{"formula": "tetragonal Li1 Na2 P1 Se4", "sg": "I4̄", "xc": "PBEsol", "hole effective mass m_h* harmonically averaged over directions [m₀]": 0.872}
{"formula": "tetragonal Cs1 Na2 Nb1 O4", "sg": "I4̄2m", "xc": "PBEsol", "remark": "doubtful", "hole effective mass m_h* harmonically averaged over directions [m₀]": 2.354}
{"formula": "cubic Ba2 O6 Tl1 V1", "sg": "Fm3̄m", "xc": "PBEsol", "remark": "doubtful", "hole effective mass m_h* harmonically averaged over directions [m₀]": 1.405}
{"formula": "monoclinic Mg1 Pb1 Se2 Te2 Zn2", "sg": "Cm", "xc": "r2SCAN", "hole effective mass m_h* harmonically averaged over directions [m₀]": 1.039, "Voigt–Reuss–Hill shear modulus [GPa]": 14.26, "Young's modulus (Voigt–Reuss–Hill average) [GPa]": 36.91, "Poisson's ratio from the Hill-averaged bulk and shear moduli": 0.294, "speed of sound (longitudinal, polycrystalline) [km s⁻¹]": 2.891}
{"formula": "monoclinic C4 Ca1 N4 S4 Sr1", "sg": "C2", "xc": "AK13", "remark": "doubtful", "hole effective mass m_h* harmonically averaged over directions [m₀]": 2.348}
{"formula": "monoclinic Au3 Br6 Cs1 K2", "sg": "C2/m", "xc": "PBEsol", "remark": "doubtful", "hole effective mass m_h* harmonically averaged over directions [m₀]": 1.799}
{"formula": "triclinic Ag1 Hg1 I5 Zn1", "sg": "P1", "xc": "rev-vdW-DF2", "hole effective mass m_h* harmonically averaged over directions [m₀]": 0.843, "AgHg₂I₅–AgZn₂I₅ mixing energy (P1 endmembers as reference) [meV per atom]": 3.221}
{"formula": "Ca3BiBrCl2", "sg": "P4/mmm", "xc": "rVV10", "hole effective mass m_h* harmonically averaged over directions [m₀]": 0.306, "Voigt–Reuss–Hill shear modulus [GPa]": 20.39, "Young's modulus (Voigt–Reuss–Hill average) [GPa]": 50.62, "elastic stiffness constant C11 [GPa]": 76.39, "elastic stiffness constant C12 [GPa]": 9.49}
{"formula": "orthorhombic As3 Ga5 P1 Sb1", "sg": "Imm2", "xc": "vdW-DF", "hole effective mass m_h* harmonically averaged over directions [m₀]": 0.082}
{"formula": "monoclinic Al1 Cd1 Cu1 S3", "sg": "Cm", "xc": "PBEsol+U", "remark": "doubtful", "hole effective mass m_h* harmonically averaged over directions [m₀]": 0.934}
{"formula": "rhombohedral Se6 Te1 Zn7", "sg": "R3m", "xc": "LDA", "remark": "doubtful: the gap is so narrow that the bands may be inverted", "hole effective mass m_h* harmonically averaged over directions [m₀]": 0.226}
{"formula": "orthorhombic Be1 S2 Zn1", "sg": "Pmn2₁", "xc": "r2SCAN-L", "remark": "doubtful", "hole effective mass m_h* harmonically averaged over directions [m₀]": 0.781}
{"formula": "trigonal B1 Ga1 P2", "sg": "P3m1", "xc": "r2SCAN+D3(BJ)", "hole effective mass m_h* harmonically averaged over directions [m₀]": 0.321}
{"formula": "SrBa2Br5Cl", "sg": "Cm", "xc": "AM05", "remark": "doubtful", "hole effective mass m_h* harmonically averaged over directions [m₀]": 0.957}
{"formula": "Pb2HfZrO6", "sg": "P1", "xc": "LDA", "hole effective mass m_h* harmonically averaged over directions [m₀]": 0.791}
{"formula": "Cd4S2SeTe", "sg": "Cm", "xc": "MGGAC", "hole effective mass m_h* harmonically averaged over directions [m₀]": 0.457}
{"formula": "tetragonal Cu2 Hf1 S4 Zn1", "sg": "I4̄2m", "xc": "HSE06", "remark": "doubtful", "hole effective mass m_h* harmonically averaged over directions [m₀]": 3.397}
{"formula": "monoclinic Ge1 O6 Pd2", "sg": "C2/m", "xc": "r2SCAN+rVV10", "hole effective mass m_h* harmonically averaged over directions [m₀]": 2.422}
{"formula": "orthorhombic Mg1 Pb4 S5", "sg": "Immm", "xc": "r2SCAN", "hole effective mass m_h* harmonically averaged over directions [m₀]": 0.273, "Voigt–Reuss–Hill shear modulus [GPa]": 25.98, "Young's modulus (Voigt–Reuss–Hill average) [GPa]": 67.91, "Poisson's ratio from the Hill-averaged bulk and shear moduli": 0.307, "speed of sound (longitudinal, polycrystalline) [km s⁻¹]": 3.720, "v_t (polycrystal) [km s⁻¹]": 1.964}
{"formula": "triclinic As1 Ga2 In1 P2", "sg": "P1", "xc": "r2SCAN", "hole effective mass m_h* harmonically averaged over directions [m₀]": 0.177, "highest Gamma-point phonon wavenumber of the calculated cell [cm⁻¹]": 362.9, "Ga₃P₂As–In₃P₂As mixing energy (C222 endmembers as reference) [meV per atom]": 17.31}
{"formula": "monoclinic Bi1 Ga1 S3", "sg": "P2₁/m", "xc": "r2SCAN-L", "hole effective mass m_h* harmonically averaged over directions [m₀]": 1.677}
{"formula": "BaSrI2Br2", "sg": "Pmn21", "xc": "r2SCAN+D3(BJ)", "hole effective mass m_h* harmonically averaged over directions [m₀]": 0.921}
{"formula": "tetragonal Au1 Ba2 In1 O4", "sg": "P4/mmm", "xc": "LAK", "remark": "doubtful", "hole effective mass m_h* harmonically averaged over directions [m₀]": 0.663}
{"formula": "rhombohedral Ga2 Mg1 O6 Zn2", "sg": "R3m", "xc": "r2SCAN+D3(BJ)", "hole effective mass m_h* harmonically averaged over directions [m₀]": 1.417}